Relaxed structures from a DFT study of the aqueous cleavage of the Si-O bond of SiF3-OSiH3 (a cluster model of SiO2) by acid hydrolysis with H3O⁺; 4 further explicit waters

They can include metastable forms and fragments. Learned potentials proposed many of the starting structures.

The reactants' complex (3 F, 14 H, 6 O and 2 Si atoms, charge +1, singlet), relaxed in B3LYP-D4 in a continuum of water:
25
pbc="F F F"
F 1.301 -0.382 1.113
Si 2.154 0.719 0.359
F 2.868 0.021 -0.872
F 3.318 1.108 1.368
O 1.34 2.014 -0.023
Si 0.319 2.908 -0.989
O -1.156 -2.634 1.159
O -1.457 1.421 2.269
O 0.592 -2.857 -0.978
O -0.121 -0.254 -1.479
O -1.878 -0.307 0.39
H 0.577 4.326 -0.662
H 0.634 2.634 -2.407
H -1.078 2.551 -0.674
H -1.661 -1.243 0.764
H -1.846 -3.315 1.124
H -0.527 -2.852 0.429
H -0.556 1.416 2.63
H -1.606 2.335 1.978
H 0.415 -3.548 -1.636
H 1.531 -2.96 -0.751
H 0.161 -1.2 -1.444
H -0.427 -0.1 -2.386
H -1.222 -0.188 -0.389
H -1.673 0.385 1.11

The products' complex (3 F, 14 H, 6 O and 2 Si atoms, charge +1, singlet), relaxed in B3LYP-D4 in a continuum of water:
25
pbc="F F F"
F 1.406 -1.214 1.27
Si 0.186 -2.178 0.95
F 0.538 -2.928 -0.403
F 0.185 -3.274 2.096
O 0.786 0.026 -1.621
Si 1.807 -0.801 -2.634
O -1.23 -1.455 0.942
O -1.615 0.692 2.847
O -1.769 0.255 -0.965
O 1.465 1.846 0.305
O -1.101 2.074 0.772
H 2.461 0.126 -3.592
H 2.858 -1.509 -1.863
H 0.961 -1.767 -3.366
H -1.529 -0.852 0.192
H -0.916 0.165 -1.466
H 1.141 0.682 -0.972
H -2.503 0.217 -1.597
H -2.49 0.852 3.238
H -1.671 -0.189 2.426
H -1.318 1.582 1.657
H 1.938 2.658 0.056
H 1.976 1.461 1.038
H -1.469 1.476 0.042
H -0.095 2.053 0.651

An intermediate (3 F, 14 H, 6 O and 2 Si atoms, charge +1, singlet), relaxed in B3LYP-D4 in a continuum of water:
25
pbc="F F F"
F 1.95 -0.363 -2.4
Si 0.814 -1.193 -1.443
F 0.842 -2.422 -2.519
F -0.277 -2.076 -0.495
O -0.321 0.029 -1.656
Si -0.357 1.25 -2.803
O -1.396 -1.521 1.905
O 0.211 1.982 1.732
O 1.855 -1.136 -0.12
O 1.004 -0.499 2.209
O -1.686 0.655 0.515
H -0.197 0.681 -4.159
H 0.689 2.261 -2.533
H -1.693 1.871 -2.665
H -1.204 -2.133 1.167
H -1.236 0.361 -0.343
H -2.001 -1.971 2.516
H -0.019 2.57 2.472
H 0.788 2.502 1.146
H 1.388 -0.789 1.297
H 2.702 -0.696 -0.293
H 0.802 0.484 2.12
H 0.104 -0.948 2.274
H -1.741 -0.169 1.104
H -1.022 1.27 0.972

An intermediate (3 F, 14 H, 6 O and 2 Si atoms, charge +1, singlet), relaxed in B3LYP-D4 in a continuum of water:
25
pbc="F F F"
F -2.195 1.65 1.899
Si -1.685 1.836 0.372
F -2.019 3.468 0.39
F -2.753 1.586 -0.832
O -1.375 0.027 0.321
Si -1.873 -1.104 -0.845
O 1.451 -0.765 -2.778
O -0.193 -0.928 2.249
O 1.889 0.499 -0.597
O 2.372 -1.149 1.371
O -0.068 2.06 0.069
H -1.13 -2.335 -0.506
H -3.33 -1.316 -0.734
H -1.501 -0.601 -2.18
H -0.842 -0.375 1.186
H 0.655 -0.443 -3.233
H 2.61 -2.052 1.099
H -0.246 -0.35 3.028
H 0.769 -1.015 2.03
H 1.675 -0.021 -1.458
H 1.091 1.068 -0.333
H 3.095 -0.852 1.949
H 1.29 -1.712 -2.637
H 2.085 -0.157 0.149
H 0.227 2.983 0.022

An intermediate (3 F, 14 H, 6 O and 2 Si atoms, charge +1, singlet), relaxed in B3LYP-D4 in a continuum of water:
25
pbc="F F F"
F -1.407 -2.548 -0.396
Si -1.852 -1.048 0.032
F -2.962 -1.652 1.125
F -3.004 -0.204 -0.736
O -0.958 -0.264 1.188
Si -1.104 -0.312 2.865
O 0.787 1.671 0.488
O 2.92 0.536 -0.13
O -0.42 2.123 -1.805
O -0.728 -0.487 -1.313
O 1.676 -1.539 -1.414
H 0.032 0.493 3.365
H -2.384 0.295 3.284
H -0.996 -1.707 3.341
H 0.402 2.014 -0.375
H 1.716 1.21 0.258
H 0.165 0.939 0.766
H 2.604 -0.283 -0.584
H 3.431 0.237 0.64
H 0.098 2.357 -2.593
H -1.202 2.701 -1.817
H 0.198 -0.884 -1.364
H -0.681 0.479 -1.562
H 1.969 -1.737 -2.319
H 1.697 -2.392 -0.947
